DFT results

When the (11-20) surface of HfZrN2 (P-6m2) (6.3 Å film) is calculated with r²SCAN, the density of states within about 0.2 eV of the Fermi level is 0.455 states/eV per atom.

When tetragonal PtNiSi2 (P4mm) is calculated with LDA, the density of states within about 0.2 eV of the Fermi level is 0.248 states/eV per atom and the mean Fermi velocity is 5.793 10⁵ m/s.

When rhombohedral silver(0001) surface (R-3m) (14.0 Å thick film) is calculated with GGA-PBE, the density of states within about 0.2 eV of the Fermi level is 0.297 states/eV per atom.

When monoclinic GaAl5(100) surface (C2/m) (6.0 Å thick film) is calculated with PBE+rVV10L, the density of states within about 0.2 eV of the Fermi level is 0.416 states/eV per atom.

When a (110) film of aluminum (with a thickness of about 10 Å) is calculated with LDA (VWN), the density of states within about 0.2 eV of the Fermi level is 0.517 states/eV per atom.

When a (0001) film of Ru (about 13 Å thick, with Pd for the outermost Ru) is calculated with GGA-PBEsol, the density of states within about 0.2 eV of the Fermi level is 1.041 states/eV per atom.

We ran r²SCAN on the (100) surface of Ti3MoN2 (Imm2) (4.1 Å film) and found that its density of states within about 0.2 eV of the Fermi level is 0.794 states/eV per atom.

We ran r²SCAN on a (11-20) film of HfZr (with a thickness of about 8 Å) (remark: doubtful) and found that its density of states within about 0.2 eV of the Fermi level is 0.692 states/eV per atom.

When CsCl-type MgRh(110) surface (Pm-3m) (13.1 Å thick film) is calculated with GGA-PBE, the density of states within about 0.2 eV of the Fermi level is 0.776 states/eV per atom.

When hexagonal zirconium monosulfide(10-10) surface (P63/mmc) (11.6 Å thick film) is calculated with LDA, the density of states within about 0.2 eV of the Fermi level is 0.533 states/eV per atom.

When the (111) surface of L12 Ni3Fe (Pm-3m) (4.0 Å film) is calculated with GGA-PBEsol, the density of states within about 0.2 eV of the Fermi level is 1.126 states/eV per atom and the largest spin moment on one atom is 2.844 μB.

When orthorhombic NiAl2(001) surface (Immm) (16.0 Å thick film) is calculated with GGA-PBE, the density of states within about 0.2 eV of the Fermi level is 0.479 states/eV per atom.

When orthorhombic Fe3Co2Ni(010) surface (Cmmm) (5.8 Å thick film) is calculated with GGA-PBE, the density of states within about 0.2 eV of the Fermi level is 1.055 states/eV per atom, the spin polarisation near the Fermi level is -74.26 % and the largest spin moment on one atom is 2.932 μB.

When the (110) surface plane of tetrataenite (NiFe) (5.2 Å thick film) is calculated with LDA, the density of states within about 0.2 eV of the Fermi level is 0.985 states/eV per atom, the spin polarisation near the Fermi level is -64.65 % and the largest spin moment on one atom is 2.952 μB.

When orthorhombic TiTaSi4(110) surface (F222) (8.3 Å thick film) is calculated with LDA, the density of states within about 0.2 eV of the Fermi level is 0.560 states/eV per atom.

We ran GGA-PBEsol on the (100) surface of Ba2TiMnSb4 (I-4m2) (11.1 Å film) (remark: doubtful) and found that its density of states within about 0.2 eV of the Fermi level is 0.670 states/eV per atom, its spin polarisation near the Fermi level is -39.39 % and its largest spin moment on one atom is 3.968 μB.

We ran PW91 on L10 AuAg (P4/mmm) and found that its density of states within about 0.2 eV of the Fermi level is 0.295 states/eV per atom and its mean Fermi velocity is 12.25 10⁵ m/s.

When NiAl (R-3m) is calculated with LDA, the density of states within about 0.2 eV of the Fermi level is 0.405 states/eV per atom and the mean Fermi velocity is 6.285 10⁵ m/s.

We ran LDA on EuGe2-type calcium disilicide(11-20) surface (P-3m1) (5.8 Å thick film) and found that its density of states within about 0.2 eV of the Fermi level is 0.506 states/eV per atom.

When orthorhombic FeCo2Pt(110) surface (Pmmm) (8.4 Å thick film) is calculated with GGA-PBEsol, the density of states within about 0.2 eV of the Fermi level is 0.983 states/eV per atom, the spin polarisation near the Fermi level is -57.10 % and the largest spin moment on one atom is 2.820 μB.

When TaSi2 (I4/mmm) is calculated with GGA-PBEsol, the density of states within about 0.2 eV of the Fermi level is 0.274 states/eV per atom and the mean Fermi velocity is 7.638 10⁵ m/s.

When a sheet of NbSnS4 (P2/m) (2 layers) is calculated with r2SCAN+D3(BJ)-ATM, the density of states within about 0.2 eV of the Fermi level is 0.433 states/eV per atom.

We ran r2SCAN+rVV10 on trigonal ReSSe (P-3m1) and found that its density of states within about 0.2 eV of the Fermi level is 0.563 states/eV per atom.

We ran GGA-PBE on the (010) surface of TiW5 (Cmmm) (13.5 Å film) and found that its density of states within about 0.2 eV of the Fermi level is 0.649 states/eV per atom.